DFT results

TS1 for Hf-O bond breaking between Hf(OH)F2 and OHf(OH)3 in a HfO2 cluster model, by aqueous H2O2 with its O-O bond kept, 3 further explicit waters, etchant at 1 mol/L, a path on which the metal first binds the new group; at this point: Hf-O forms | B3LYP-D4/C-PCM | hafnium–oxygen separation along the bond to the leaving group 2.119 Å | imag. freq. (abs. value) 104 cm^-1 | incipient Hf–O bond length 3.000 Å | ∠(incoming group···central atom–leaving group) 69 degrees